{"compound": "zincblende Si0.5Ge0.5", "system": "Ni_Si center, an ordered alloy, charge -2, spin 1, about C3v symmetry, nucleus: Si with 4 Ge at 2.38 to 2.41 Å, 4.02 Å from the atom with the most spin, mean of 3 alike", "method": "r2SCAN on HSE06 geometries", "remark": "rough, as it's sensitive to the k-mesh; the isotropic part lacks core polarization", "²⁹Si isotropic hyperfine coupling constant [MHz]": 4.93, "axial spin-dipolar term b of the ²⁹Si A-tensor (A∥ = a_iso + 2b) [MHz]": 0.16}
{"compound": "Ga7AlAs8", "space_group": "F-43m", "system": "interstitial Pd, an ordered alloy, with the pure elements as reservoirs", "method": "HSE06", "remark": "a lower state may be missing; a hybrid suits this metal reservoir poorly; not checked against measurements", "defect formation energy at mid-gap [eV]": 0.82, "thermodynamically stable charge state at E_F = E_VBM + E_g/2 [e]": 0.00, "formation energy at the VBM for charge state 0 [eV]": 0.82}
{"compound": "4H-SiC", "space_group": "P6_3mc", "system": "Be_Si–Sc_Si pair, 4H polytype, charge -1, on the Si site with 4 C at 1.88 to 1.89 Å", "method": "r2SCAN", "remark": "such values missed their lab check; HSE06 may give another structure", "initial-state Si 2p core-level binding energy shift relative to the pristine crystal for an atom 2.7 Å from the defect center (higher value of 2 inequivalent site types at that distance) [eV]": -0.24, "defect-induced change in the 1s binding energy of one carbon atom 3.2 Å from the center of the defect (initial-state model, relative to the perfect crystal) [eV]": 0.73, "defect-induced change in the 1s binding energy of one carbon atom 3.4 Å from the center of the defect (initial-state model, relative to the perfect crystal) [eV]": 0.28, "defect-induced change in the 2p binding energy of one silicon atom 3.5 Å from the center of the defect (initial-state model, relative to the perfect crystal) [eV]": -0.41, "defect-induced change in the 1s binding energy of one carbon atom 3.5 Å from the center of the defect (initial-state model, relative to the perfect crystal) [eV]": -1.01, "defect-induced change in the 2p binding energy of one silicon atom 3.9 Å from the center of the defect (initial-state model, relative to the perfect crystal) [eV]": -0.53}
{"compound": "dangling bond on oxygen bridging two aluminum atoms, with hydrogen introduced, near the interface of an amorphous Al2O3 film on a single layer of WSe2", "system": "1.5 Å into the amorphous Al2O3 from interface 1", "method": "HISS", "remark": "one site in one model; a lower structure may be missing; not checked against measurements", "passivation energy relative to a free H atom (positive for binding), E_F at the valence-band edge of monolayer WSe2 [eV]": 5.10, "atomic H binding energy (positive if bound), E_F at mid-gap of single-layer WSe2 [eV]": 4.19, "passivation energy relative to a free H atom (positive for binding), E_F at the conduction-band edge of monolayer WSe2 [eV]": 3.28}
{"compound": "cubic Mo3Si", "space_group": "Pm-3n", "system": "iridium impurity atoms dissolved, rich limits set by the pure elements or spontaneous vacancies, ignoring other compounds", "method": "PBEsol on r2SCAN geometries", "remark": "the same calculation in r2SCAN missed its lab check; this route is in doubt", "equilibrium activation energy Q for diffusion via Mo vacancies in the Mo-rich limit, measured from its lowest-energy site [eV]": 5.61, "Si-rich equilibrium activation enthalpy of diffusion via V_Mo, with its most stable site as the zero of energy [eV]": 3.98}
{"compound": "a-Al2O3 on a-InGaZn4O7", "system": "model's 5 O atoms bonded to three Al and one Zn in the amorphous Al2O3 in a stack", "method": "PBEsol on HSE06 geometries", "remark": "atoms' shifts narrowly missed their lab check; one small model of the interface", "mean initial-state O 1s binding energy shift relative to the average in the amorphous Al2O3 interior [eV]": 0.26, "min. initial-state O 1s CLS (vs. a-Al2O3 interior average) [eV]": -0.05, "maximum initial-state O 1s XPS chemical shift, measured from the mean peak position inside the amorphous Al2O3 [eV]": 0.55}
{"compound": "ordered Hf0.5Zr0.5O2", "space_group": "Pc", "system": "Ga_Hf–Y_Hf pair, polar orthorhombic phase, Hf and Zr in alternate (001) planes, charge -1, spin 1/2, about C1 symmetry, nucleus: O with 1 Ga at 1.95 Å, 1 Zr at 2.27 Å and 1 Y at 2.52 Å, with the most spin", "method": "DD-PBE0 on HSE06 geometries", "remark": "a lower, rearranged state exists", "¹⁷O Fermi contact term [MHz]": -44.9, "anisotropic ¹⁷O hyperfine coupling constant b (A∥ = a + 2b) [MHz]": -102, "electric quadrupole interaction constant eQV_zz/h of O-17 [MHz]": -10.4, "site spin magnetisation (Voronoi-cell integration) [electrons]": 0.661}
{"compound": "Mo(110) (clean surface)", "system": "C atom (bonded to H and 2 C, and to Mo of the surface; one of 2 alike) of intact adsorbed Ru(EtCp)2, coverage 0.89 per nm²", "method": "r2SCAN+rVV10", "remark": "partly dissociated, with a bond stretched by over 18%", "internuclear distance of the carbon-hydrogen bond [angstrom]": 1.09, "minimum C–C bond length [angstrom]": 1.44, "C-C bond length (max) [angstrom]": 1.51, "carbon–molybdenum bond distance to the surface [angstrom]": 2.29, "perpendicular height above the outermost heavy atom of the adsorbate-free substrate [angstrom]": 2.3}